First-principles data

crystal & system & theory & remark & ground-state Cl partial charge from intrinsic atomic orbitals [e] \\
\hline
HfO$_2$/SiO$_2$ bilayer on (001) silicon & added Cl atom (bonded to 1 Si at 2.08 Å; 0.4 Å into the amorphous SiO2 from the Si/SiO2 interface at the channel's upper face) at a Si dangling bond (backed by two Si and one O) with added Cl (charge 0; 0.2 Å into the Si from the Si/SiO2 interface at the channel's upper face) in a stack & DFT-HSE06 & one small model of the interface & -0.28 \\